DFT results

Task: estimate the r2SCAN result for Be₂Mn₂Al₃Rh₅Se₁₆ (No. 3).
Answer: D_calc 5.88 g cm⁻³, decomposition energy (negative if stable) 20 meV/atom and cohesive energy (E_coh) 4.06 eV per atom

Task: estimate the r2SCAN+rVV10 result for γ-In₂Se₃.
Answer: D_calc 5.36 g cm⁻³, decomposition energy (negative if stable) -20 meV/atom and cohesive energy (E_coh) 3.35 eV per atom
Experiment gives In2Se3 (phase not stated) a density of 5.67 g/cm³ (300 K) and a cohesive energy of 3.05 eV per atom (heats of formation).

Q: What does r2SCAN give for RaBa₄Nb₂O₉ (No. 107)?
A: The D_calc is 6.74 g cm⁻³, the decomposition energy (negative if stable) is 12 meV/atom, the cohesive energy (E_coh) is 5.96 eV per atom and the Fermi-level density of states is 0.19 per eV per atom.

Q: What does r2SCAN+rVV10 give for rock-salt HgSe (Fm-3m)?
A: The D_calc is 10.02 g cm⁻³, the cohesive energy (E_coh) is 1.86 eV per atom and the Fermi-level density of states is 0.57 per eV per atom.
As measured, HgSe (F-43m) has a cohesive energy of 344 kJ/mol, or 1.78 eV per atom (heats of formation). As measured, HgSe (sphalerite, F-43m) has a density of 8.239 g/cm³ (298 K, X-ray density).

Task: estimate the r2SCAN result for TiGeTe (No. 129).
Answer: D_calc 6.32 g cm⁻³, decomposition energy (negative if stable) 14 meV/atom, cohesive energy (E_coh) 4.23 eV per atom and Fermi-level density of states 0.30 per eV per atom

Task: estimate the r2SCAN+rVV10 result for NaBaCdBi (No. 216).
Answer: D_calc 6.01 g cm⁻³, decomposition energy (negative if stable) 159 meV/atom and cohesive energy (E_coh) 2.39 eV per atom

Task: estimate the r2SCAN result for Mo₂Tc₂C (No. 166).
Answer: D_calc 9.97 g cm⁻³, decomposition energy (negative if stable) 196 meV/atom, cohesive energy (E_coh) 6.16 eV per atom and Fermi-level density of states 0.73 per eV per atom

Q: What does r2SCAN give for ZrW₂N₄ (No. 60) (NSP calculation)?
A: The D_calc is 10.75 g cm⁻³ and the cohesive energy (E_coh) is 6.95 eV per atom.